Calculated properties

YAlSbAsO8 (I-4m2) (on the lattice of YScSbAsO8) was studied in r2SCAN meta-GGA (remark: without LO-TO splitting), where its highest Γ-point phonon frequency equals 895 cm^-1.
MgCd5Se6 (No. 156) was studied in GGA-PBEsol, where its average volume per atom equals 27.8 Å3/atom.
Within r2SCAN meta-GGA, Ba4AsP (P4/mmm) is found to have a density of states N(E) averaged over approximately EF ± 0.2 eV of 0.609 states/eV per atom, a free-carrier plasma energy averaged over all directions of 2.556 eV, a free-carrier plasma energy in the ab plane of 2.554 eV, a c-axis unscreened plasma energy of 2.562 eV, a bulk resistivity × MFP, directional mean of 32.85 10⁻¹⁶ Ω m² and a (ρλ)_ab of 32.39 10⁻¹⁶ Ω m².
Within DFT-LDA, BaSrAuBi (No. 216) is found to have a formation enthalpy of -0.88 eV per atom.
HfWCu4 (No. 216) (using the HfWZn4 cell parameters) was studied in r2SCAN meta-GGA, where its total magnetic moment per atom equals 0.46 μ_B/atom.
Within PET-OMAD-S (machine-learned potential), La3ScO (No. 221) is found to have a B0 of 54 GPa.
ScRh3B2 (No. 191) was studied in GGA-PBEsol, where its density of states N(E) averaged over approximately EF ± 0.2 eV equals 0.436 states/eV per atom, its Hill shear modulus equals 114.2 GPa, its isotropic Young's modulus in the Voigt–Reuss–Hill (VRH) scheme equals 295.8 GPa, its elastic tensor component C11 equals 404.9 GPa, its elastic tensor component C12 equals 126.8 GPa and its elastic tensor component C13 equals 190.4 GPa.
TiNbMoCu (No. 216) (+1% isotropic strain within the (001) plane) was studied in HSEsol, where its density of states N(E) averaged over approximately EF ± 0.2 eV equals 0.745 states/eV per atom, its average vF equals 4.171 10⁵ m/s, its strain energy Es equals 1.733 meV atom⁻¹ and its mean in-plane stress σ∥ (positive = tensile) equals 2.007 GPa.
TiWSSe3 (No. 156) was studied in rVV10, where its lowest zone-centre optic mode frequency (negative when imaginary) equals 27.81 cm^-1.
Mn3ReGa4Si4 (No. 107) was studied in HISS, where its calculated electronic band gap equals 2.03 eV.
tin dioxide (No. 61) (+1% isotropic strain within the (001) plane) was studied in CAM-B3LYP (remark: doubtful: this method may have relaxed the cell to another structure than the given one), where its calculated Eg^dir equals 5.380 eV. When unstrained SnO2 (P42/mnm) is measured, the band gap is 3.6 eV (bulk).
Within r2SCAN meta-GGA, InGaTe2 (I4/mcm) (remark: doubtful: differences from other cells or methods may come from unequal k-meshes, smearings or other settings) is found to have a lowest zone-centre optic mode frequency (negative when imaginary) of -56.90 cm^-1.
CaSrSb (I4/mmm) was studied in GGA-PBEsol, where its Hill shear modulus equals 23.18 GPa, its isotropic Young's modulus in the Voigt–Reuss–Hill (VRH) scheme equals 55.90 GPa, its elastic tensor component C11 equals 55.73 GPa, its elastic tensor component C12 equals 9.58 GPa, its elastic tensor component C13 equals 17.84 GPa and its elastic tensor component C33 equals 95.07 GPa.
Within r2SCAN meta-GGA, NiGaGe (No. 129) is found to have a mass density of 7.703 g/cm3, an average nearest-neighbor distance ⟨dNN⟩ of 2.471 Å, a lattice parameter a of 3.989 Å, a lattice parameter c of 5.447 Å and an avg. NN distance at the Ga site (10 neighbors) of 2.675 Å.
MnCo2Ge (No. 225) (at p = 2.5 GPa) was studied in HSE06 hybrid DFT, where its average volume per atom equals 11.5 Å3/atom.
Within HSEsol, ZnAlAsSe (R3m) is found to have a calculated electronic band gap of 2.29 eV.
Within r2SCAN meta-GGA, Tl2SnPbBr6 (No. 146) is found to have a lowest zone-centre optic mode frequency (negative when imaginary) of 28.66 cm^-1, a relative permittivity εr (electronic contribution, averaged over directions) of 4.659 and an isotropically averaged refractive index n(λ → ∞) of 2.158.
Within GGA-PBEsol, RhPt (No. 166) is found to have a (ρλ)_ab of 3.506 10⁻¹⁶ Ω m² and a ρ × λ parallel to the c axis of 3.368 10⁻¹⁶ Ω m².
Within r2SCAN meta-GGA, In4GaP4Sb (R3m) is found to have a lowest zone-centre optic mode frequency (negative when imaginary) of 30.13 cm^-1.
ordered SrPdSb0.5As0.5 (No. 12) was studied in optB88-vdW, where its average volume per atom equals 26.1 Å3/atom.
InAl3P2Sb2 (R3m) (+0.5% biaxial strain in the (0001) plane) was studied in HSE06 hybrid DFT, where its lowest zone-centre optic mode frequency (negative when imaginary) equals 45.95 cm^-1.
BaCa2P2 (P-3m1) was studied in GGA-PBEsol, where its formation enthalpy equals -1.14 eV per atom.
Within HSE06 hybrid DFT, ordered AlAs0.5P0.25Sb0.25 (No. 82) is found to have a lowest zone-centre optic mode frequency (negative when imaginary) of 99.77 cm^-1.
SrAg4P2 (R-3m) was studied in r2SCAN meta-GGA, where its formation enthalpy equals -0.34 eV per atom.